DFT results

Compound  System  Method  Remark  Log10 of the rate of crossing the barrier in s⁻¹ (from the gas at 1 Torr, per free site, 400 °C)  Log10 of the rate of crossing the barrier in s⁻¹ (from the gas at 1 Torr, per free site, 600 °C)  Log10 of the rate of crossing the barrier in s⁻¹ (from the gas at 1 Torr, per free site, 800 °C)  Log10 of the rate of crossing the barrier in s⁻¹ (from the gas at 1 Torr, per free site, 1000 °C)  Log10 of the rate constant of crossing the barrier in s⁻¹ (from the adsorbed state, 400 °C)  Log10 of the rate constant of crossing the barrier in s⁻¹ (from the adsorbed state, 600 °C)
strained Si(001)-2x1:Cl (+1.5% in-plane, negative for compression)  reaction SiCl2(g) + Cl* → SiCl3* (insertion in a surface bond) at a surface Si atom, 2.44 nm² supercell  transition-state theory on r²SCAN+rVV10  not checked against measurements  0.5  0.7  0.9  1.0  9.4  9.9